O1 Se1 Zr1 (P4/nmm) by PBEsol → volume 14.6 Å³ per atom
Ag1 Na2 Sn1 (P6<sub>3</sub>/mmc) by PET-OMAD-S (machine-learned potential) → volume 25.5 Å³ per atom